Simulation summary

Calculations on the removal of one surface atom as GeCl2(g) on monolayer H-terminated Ge(111) (one H per top Ge atom) after adsorbing 4.8 HCl molecules per nm² (1.25 nm² slab cell) with HSE06//r²SCAN+rVV10 (remark: not checked against measurements; a rebuilt layer, which a real surface needn't reach; an upper bound) yield a lowest removal energy found among the sites, with any ligands supplied by the surface of 2.41 eV. With RPBE//rev-vdW-DF2, we obtain for MoOBr on (110)-oriented tetragonal MoSi2 with a mixed Mo/Si terminating layer (remark: the same calculation in rev-vdW-DF2 missed its lab check on binding energies) a Gibbs adsorption energy within the harmonic approximation at 200 °C and 10 Pa of -2.64 eV, a Gibbs adsorption energy within the harmonic approximation at 300 °C and 10 Pa of -2.35 eV and a Gibbs adsorption energy within the harmonic approximation at 400 °C and 10 Pa of -2.05 eV. Calculations on N2O* → NO* + N* on Mo(110) precovered with 1.8 CH2CHCHCH2/nm² (slab cell with a surface area of 1.12 nm²) with RPBE//rev-vdW-DF2 (remark: the layer rearranges into a higher form than its reference, and a lower one may exist; an adsorbed state may be short-lived; it may split as it lands; the layer has a lower arrangement that the search missed) yield an intrinsic activation energy of the surface step, from the adsorbed reactant of 0.41 eV. With DD-PBE0 on HSE06 geometries, we obtain for Os on the Zn site (Os_{Zn}) in wurtzite OZn in P63mc (charge +1, spin 3/2, about Cs symmetry, nucleus: O with 3 Zn at 1.95 to 2.07 Å and 1 Os at 1.96 Å, 1.96 Å from the atom with the most spin, mean of 2 alike) (remark: the ground state is unsure; the sign means little, as η is near 1) an oxygen-17 quadrupole coupling constant (QCC) of -1.65 MHz. Calculations on Zn-Ti co-doped h-BN-like GaN (16.7% Zn, 16.7% Ti of cation sites), constrained to be planar (film constrained in plane to the (0001) net of the wurtzite phase, equibiaxial strain 0%, alloy modeled by one Ga32Zn8Ti8N48 SQS) with r²SCAN+rVV10 yield a mean net Bader charge of Ga of 1.69 e, a mean net Bader charge of Zn of 1.13 e, a mean net Bader charge of Ti of 2.04 e and a mean net Bader charge of N of -1.66 e. With transition-state theory with Eckart tunneling on ωB97M-V//ωB97X-D3(BJ), we obtain for the gas-phase protolysis RuOF4 + HN(CH3)2 → RuO(N(CH3)2)F3 + HF (remark: this method missed its lab check on rates; overstated, as the saddle lies below the reactants) a log₁₀ of the second-order rate constant (cm³ molecule⁻¹ s⁻¹) in the infinite-pressure limit at 100 °C of -9.4, a log₁₀ of the second-order rate constant (cm³ molecule⁻¹ s⁻¹) in the infinite-pressure limit at 200 °C of -9.5, a log₁₀ of the second-order rate constant (cm³ molecule⁻¹ s⁻¹) in the infinite-pressure limit at 300 °C of -9.9 and a log₁₀ of the second-order rate constant (cm³ molecule⁻¹ s⁻¹) in the infinite-pressure limit at 400 °C of -10.4. With r²SCAN+rVV10, we obtain for the band of the antisymmetric Si-C stretch of CH3 bonded to Si (mixed with the rock of CH3 bonded to Si; 2 modes per cell) at the reacting site after the step O-H* + SiMe3(NMe2) → O-SiMe3* + HNMe2 on Si(111) with each topmost Si atom capped by a single OH group (1.2 nm² per periodic cell) (remark: an idealized termination; the product may have lower forms) a min. harmonic freq. in the band of 687 cm⁻¹ and an upper end of the band's harmonic frequency range of 692 cm⁻¹. With PBEsol, we obtain for a Ni monomer on Pt(111) (remark: the same calculation in r2SCAN+rVV10 missed its lab check on barriers) a hopping diffusion barrier E_hop along the lowest-barrier direction of 0.251 eV. Calculations on a Ga atom (bonded to 5 O; 2.53 Å from the defect) at interstitial H (charge +1; as a hydroxyl; nearest metals Zn at 2.3 Å, Zn at 2.4 Å, Ga at 2.4 Å, Ga at 2.5 Å and In at 3.0 Å) in amorphous oxide with a metal composition of In:Ga:Zn = 2:3:1 with r2SCAN (remark: not checked against measurements; a learned potential made the glass; without the cell's charged background, about 0.2 eV higher per unit of positive charge; with the core hole its sign may differ) yield a Ga 1s BE shift (initial state only) vs. mean Ga BE of the defect-free film of 0.06 eV and a Ga 1s binding energy shift in the initial-state approximation, relative to the same atom without the defect of 0.23 eV. With RPBE ΔSCF on r²SCAN+rVV10 geometries, we obtain for a C atom (bonded to 3 H and N; one of 8 alike) of intact adsorbed Ti(NMe2)4 on clean Ru(0001) surface (θ = 0.99 nm⁻²) (remark: not checked against measurements) a core-level C 1s binding-energy shift (relative to C bonded to 3 H and N in gaseous Ti(NMe2)4, a mean over 8 such atoms, after adding the adsorbate-free surface's work function) of -0.52 eV. Calculations on a 6-layer stack of BN in Ab Bc Ab Ca Bc Ca stacking (anion positions in capital letters, lowest atomic plane first) with LDA (remark: not checked against measurements) yield a ⟨φ⟩_2 − ⟨φ⟩_1 (layer averages of the electrostatic potential at the atoms, numbered from the lowest layer) of 157.4 mV, a ⟨φ⟩_3 − ⟨φ⟩_2 (layer averages of the electrostatic potential at the atoms, numbered from the lowest layer) of -141.6 mV, a ⟨φ⟩_4 − ⟨φ⟩_3 (layer averages of the electrostatic potential at the atoms, numbered from the lowest layer) of -147.6 mV, a ⟨φ⟩_5 − ⟨φ⟩_4 (layer averages of the electrostatic potential at the atoms, numbered from the lowest layer) of -142.5 mV and a ⟨φ⟩_6 − ⟨φ⟩_5 (layer averages of the electrostatic potential at the atoms, numbered from the lowest layer) of 126.4 mV. With optB88-vdW//rev-vdW-DF2, we obtain for CH2C(ads) on N-precovered Ir(111) with an N areal density of 3.9 × 10^14 cm⁻² (slab cell with a surface area of 1.03 nm²) (remark: the same calculation in rev-vdW-DF2 missed its lab check on clean surfaces) a formation energy ΔE_f with respect to gaseous CH4 and H2 of 1.84 eV and a change in E_ads with respect to the pristine surface (positive = less strongly bound) of 0.40 eV. With r2SCAN, we obtain for an O atom (bonded to 2 In and 2 Zn; 3.42 Å from the defect) at interstitial H (charge -1; as a hydroxyl; nearest metals Zn at 2.4 Å, In at 2.6 Å, In at 2.7 Å, Zn at 2.8 Å and In at 2.9 Å) in amorphous In-Zn oxide (In:Zn = 2:1) (remark: not checked against measurements; a learned potential made the glass; it may ionize in a larger cell; metals trap two of the electrons, and in HSE06 such forms are almost never as stable as charge +1; includes a lasting rearrangement of the glass; without the cell's charged background, about 0.2 eV higher per unit of positive charge; with the core hole its sign may differ) an O 1s BE shift (initial state only) vs. mean O BE of the defect-free film of 0.31 eV and an O 1s binding energy shift in the initial-state approximation, relative to the same atom without the defect of 0.20 eV. Calculations on the aqueous conversion of [WO2(C2H3O2)(OH)(H2O)2] (distorted octahedral, singlet, ligand bound by 1 carboxyl O) to [WO2(C2H3O2)(OH)(H2O)] (octahedral, singlet, ligand bound by 2 carboxyl O) (balanced by liquid water; ligand, in any protonation state: acetate) with ωB97M-V/SMD//B3LYP-D4 with no outer waters (remark: not checked against measurements) yield a ΔG° at 25 °C of -6.4 kJ mol⁻¹. Calculations on the reaction CH3* → CH3(g) (desorption of a radical) at a surface In atom on otherwise bare InP(111)A-(2 × 2) surface (next to an unterminated P atom, 1.80 nm² supercell) with r²SCAN+rVV10 yield an In-C bond length before breaking of 2.17 Å. Calculations on a neutral missing Si atom (v_{Si}) in RuSi in Pm-3m (chemical potentials bounded by the elemental phases or spontaneous vacancy formation, competing compounds not considered) with r2SCAN (remark: not checked against measurements) yield a formation energy under Ru-rich conditions of 0.00 eV and a formation energy under Si-rich conditions of 0.27 eV. With HSE06, we obtain for Co on Y's site in cubic Y2O3 in Ia-3 (in its lowest form at each charge) (remark: not checked against measurements) a relaxation volume in charge state 0 of -12.3 Å^3. With r²SCAN on r²SCAN+rVV10 geometries, we obtain for the reaction Ti-O + NH3 → Ti-NH2 + H-O of one molecule with one Ti-O bond in amorphous SrTiO3 (at one 1.98 Å bond picked for a low transition state and for a low product, with the attacked Ti bonded to 5 O, and the leaving O to 3 Ti and 1 Sr at angles of 96°, 107° and 156° to the bond) (remark: the same calculation in r2SCAN+rVV10 missed its lab check on reaction energies; a learned potential made the glass; other bonds change too; the search is unsure in glasses with a metal; the attacked bond doesn't fully break) a ΔE_rxn (vs. free molecule + empty glass, negative = favourable) of 0.22 eV. With LAK on r²SCAN geometries, we obtain for a Ga atom (bonded to 5 O; to 4 O without the defect; 3.74 Å from the defect) at an O vacancy (charge +2; the missing O was bonded to 2 Ga and 1 Zn; nearest metals Zn at 2.0 Å, Ga at 2.2 Å, Ga at 2.9 Å, Zn at 3.3 Å and Ga at 3.5 Å) in amorphous gallium-zinc oxide (1:1 Ga:Zn) (remark: such values missed their lab check; a learned potential made the glass) a ⁷¹Ga QCC (C_Q) of -18.0 MHz. Calculations on SiHI2 adsorbed on Si-terminated TaSi2(10-12) precovered with 7.9 CH3 per nm² (1.53 nm² cell) with optB88-vdW//rev-vdW-DF2 (remark: the same calculation in rev-vdW-DF2 missed its lab check on clean surfaces; the surface itself rearranges; an adsorbed state may be short-lived; the layer has a lower arrangement that the search missed) yield a change in E_ads with respect to the pristine surface (positive = less strongly bound) of 0.46 eV. Calculations on tetragonal (P42/nmc) HfO2 with Al on 6.25% of the cation sites and V on 6.25% of the cation sites (stress-free, one quasi-random Hf28Al2V2O64 cell) with HSE06 on r²SCAN+rVV10 geometries (remark: not checked against measurements; the tetragonal cell is distorted, and is tetragonal only on average) yield a theoretical energy gap (counting any defect levels) of 3.94 eV. With LAK on r²SCAN geometries, we obtain for an In atom (bonded to 5 O at 2.07 to 2.28 Å) in amorphous indium-gallium oxide (3:1 In:Ga) (defect-free, melt-quenched sample 6) (remark: such values missed their lab check, which had only other elements; a learned potential made the glass) a ¹¹⁵In C_Q of -266 MHz. With HSE06, we obtain for the vacancy-Mg pair (v_{In}–Mg_{Zn}) in GaInO4Zn in P2/m (ordered-cation cell, In site, coordination number 6 (O), d_avg = 2.19 Å, M = 1 μB (q = 0), M = 2 μB (q = -1), metastable at q = 0) (remark: the same atoms are lower as another defect; may be a broken-symmetry spin state; the pair isn't bound at some charges; depends on the cell's size) a configuration coordinate displacement ΔQ for the 0/-1 transition of 2.37 amu^½ Å and a largest atom displacement on changing charge state, 0/-1 of 0.17 Å. With r²SCAN+rVV10, we obtain for the band of the N-H stretch of weakly hydrogen-bonded NH bonded to two Si (one mode per cell) at the reacting site after the step N-H* + N-HfCl3* → (N)2HfCl2* + HCl (earlier: HfCl4 binds at N-H and loses Cl as HCl) on NH2/NH-terminated β-Si3N4(0001) (6.0 NH2 nm⁻², 6.0 NH nm⁻²) (1.5 nm² per periodic cell) (remark: such values missed their lab check in r2SCAN+rVV10; the product may have lower forms; rough for a hydrogen-bonded group) a Morse estimate of the anharmonic vibrational wave number of 3271 cm⁻¹. With r2SCAN, we obtain for Ir on Rh's site in RhSi in Pnma (remark: not checked against measurements) a defect formation energy of dissolved Ir, chemical potentials fixed by bulk Ir and bulk Rh of 0.16 eV. Calculations on Au on the Ti site (Au_{Ti}) in rutile O2Ti in P42/mnm (net spin moment of 1 μB for the 0 charge state and 0 μB for the -1, metastable (not ground-state) structure at 0 and -1) with r2SCAN (remark: one charge is never the lowest (negative U); depends on the cell's size; the host also self-traps holes; a lower state was found; such barriers missed their lab check, and real ones can be far lower) yield a classical hole-capture energy barrier from the crossing of the configuration-coordinate curves, initial charge -1 of 0.05 eV and a Marcus hole-capture barrier, q = -1 of 0.06 eV. Calculations on the encounter complex of ReCl5 and CH3CH(CH3)OH in the gas-phase protolysis yielding Re(CH3CH(CH3)O)Cl4 and HCl (on the triplet surface) with ωB97X-V yield a sum of Hirshfeld charges on the atoms of the first reactant of -0.26 e and a net spin population on the first reactant fragment of 1.98. With LAK on r²SCAN geometries, we obtain for interstitial H (charge 0; with a neutral H atom or a hole on O) in amorphous In-Zn oxide (In:Zn = 5:1) (remark: not checked against measurements; a learned potential made the glass; such forms are almost never the stable ones; most sites ionize in HSE06) a square root of the second central moment of the full In, Ga and H EPR hyperfine pattern (mean over 4 sites) of 28.9 mT, an rms width of the whole ESR spectrum from In, Ga and H hyperfine splittings (smallest of 4 sites) of 21.4 mT, a σ of the entire EPR pattern (In, Ga and H hfs), max of 4 sites of 45.4 mT and a site-to-site scatter (1σ, 4 sites) in the standard deviation of the entire EPR pattern arising from In, Ga and H hyperfine interactions of 11.1 mT. With BEEF-vdW on rev-vdW-DF2 geometries, we obtain for an ordered monolayer of the sulfonic acid C6H6O3S (R-SO3H → RSO3* + H*, R = phenyl, H* on a surface anion) on bare rutile GeO2(110) (remark: not checked against measurements; sensitive to the slab's thickness; a small difference, which magnifies errors; at one density or more, not every molecule is bonded to the surface; at one density or more, protons moved, so the layer isn't quite the equation's product) an incremental reaction energy per added molecule (3.74 → 4.20 nm⁻², negative if exothermic) of 0.7 eV. Calculations on an O vacancy holding one H (charge 0; as H on metal; the missing O was bonded to 1 Ga and 2 Zn; nearest metals Ga at 1.6 Å, Zn at 1.9 Å, Zn at 1.9 Å, Zn at 2.9 Å and Ga at 3.2 Å) in amorphous gallium-zinc oxide (1:5 Ga:Zn) with r2SCAN (remark: not checked against measurements; a learned potential made the glass; it may ionize in a larger cell; this form is never the stable one in HSE06) yield a root-mean-square width of the entire electron spin resonance spectrum arising from indium, gallium and hydrogen hyperfine interactions of 69.7 mT, an overall ESR hyperfine broadening from In, Ga and H nuclei (standard deviation σ, single dominant nucleus excluded) of 3.9 mT and a normalized participation ratio of the spin density (~150-atom cell) of 0.059. With PBEsol ΔSCF on r²SCAN+rVV10 geometries, we obtain for a surface Zr atom (bonded to H and 6 O; 0.9 Å below the adsorbate-free surface's top heavy atom; one of 2 alike) beside intact adsorbed SiH4 on bare monoclinic ZrO2(-111) (coverage 0.75 per nm²) (remark: its lab check passed, but had no case like this; its calibration, in a metal, may not carry over; at best metastable, as a reacted form is lower; less sure for a transition metal in a compound) a Zr 3d5/2 core ionization energy (relative to the vacuum level of the surface with no adsorbate, calibrated using one experimental peak) of 186.25 eV. Calculations on H_i close to the Ge(001)–Al2O3 boundary (2.2 Å into the Ge from interface 2, the lower (001) face of Ge against Al2O3, bonded to 1 O at charge +1, bonded to 1 Ge at charge -1) with HSE06 (remark: one site in one model; a metastable level; this method missed its lab check; includes rebonding) yield a configuration coordinate displacement ΔQ for the 0/-1 transition of 11.2 amu^½ Å.